## K5AuP2 (P63/mmc), Cs substituting for K (next to 7 K and 4 P), 1 in 30
WC results
remark: doubtful: it includes the strain energy of another functional's geometry
energy of substitution: -0.06 eV

## K2MnH6 (No. 225), Bi atom occupying a Mn lattice site, 1 out of 4
DD-RSH-CAM results
remark: doubtful
calculated width of the largest electronic gap close to EF: 1.760 eV

## Cd3Mg3Se5Te (No. 8)
PBEsol results
remark: doubtful
direction-averaged hole mass mh (harmonic mean): 0.334 m₀

## Au4Ag3Al (No. 123), neutral Ag-on-Au antisite (13-fold site), 32-atom supercell
r2SCAN results
DOS near EF (about ±0.4 eV): 0.260 states/eV per atom

## (11-20)-oriented ZnHfN2 surface (No. 166), 8.3-Å-thick slab
PET-OMAD-S (machine-learned potential) results
specific surface energy: 1.39 J/m^2

## Sc3ZnC (No. 63)
PBEsol results
Debye temperature derived from elastic moduli: 409.4 K

## Sc2Cu2Bi (No. 127), neutral Sc-on-Bi antisite, 30-atom supercell, referenced to the pure elements
PET-OMat-S (machine-learned potential) results
remark: doubtful: it relaxed to a cell whose proportions differ from the given one's by over 8%
formation energy E_f: 0.02 eV

## (010)-oriented Ti3Mo2Pt surface (No. 65), 19.9-Å-thick slab
HSE06 results
WF: 4.26 eV

## (110)-oriented RhCu4Zn5 surface (No. 123), 8.3-Å-thick slab
PBEsol results
specific surface energy: 1.47 J/m^2

## PtBr2I2 (P-1), neutral I vacancy (site 1 of 2), 30-atom cell, from the pure elements
MACE-MPA-0+D3(BJ) (machine-learned potential) results
formation energy E_f: 2.03 eV

## beta-GaSe (P63/mmc)
r2SCAN+D3(BJ) results
length of lattice vector a: 3.754 Å
lattice parameter c: 16.12 Å
experiment: a = 3.755 Å (β (GaS type), β assignment uncertain)

## (11-20)-oriented NiPt surface (No. 156), 5.3-Å-thick slab
LDA results
net magnetic moment μ: 0.54 μB per atom

## (100)-oriented NbSe4 surface (No. 124), 5.9-Å-thick slab
mBEEF results
remark: doubtful
DOS near EF (about ±0.2 eV): 0.214 states/eV per atom

## ordered Sc2S0.5Se2.5 (No. 12), Br atom occupying a Se lattice site (site 1 of 3), 1 out of 15
LDA results
remark: doubtful: it includes the strain energy of another functional's geometry
energy of substitution: -0.89 eV

## Cd2HgSeTe2 (Cm), neutral Cd-on-Hg antisite, 36-atom cell, from the pure elements
LDA results
remark: doubtful: it includes the strain energy of another functional's geometry
formation energy E_f: -0.49 eV

## (10-11)-oriented Y4Pd2Ag surface (No. 166), 4.2-Å-thick slab
HISS results
DOS near EF (about ±0.2 eV): 0.736 states/eV per atom